Computed values

Q: What does DFT (PBEsol) give for NiCoB2 (space group Pmn21)?
A: The density ρ is 7.473 g/cm^3, the mean nearest-neighbour (NN) spacing is 1.945 Å, the unit-cell edge length a is 2.975 Å, the b is 5.355 Å, the cell length c is 3.885 Å and the mean bond length between the Ni site and its 7 nearest neighbours is 2.141 Å.

Task: estimate the DFT (PBEsol) result for NbSiC2 (space group P6_3mc).
Answer: density ρ 4.956 g/cm^3, mean nearest-neighbour (NN) spacing 1.955 Å, unit-cell edge length a 3.186 Å, cell length c 11.05 Å and mean bond length between the Nb site and its 4 nearest neighbours 2.069 Å